First-principles data

formula	space group	case	method	remark	ionisation energy [eV]
polar orthorhombic zirconium(IV) oxide	-	(100) face, 13.1 Å film	HSE06@PBE	doubtful: the cells may differ in a second way, such as a distortion that only some of them made, so their differences needn't come from the stated change	8.5
GaAl2P3	Imm2	(010) surface, 5.8 Å film	PBE	-	5.5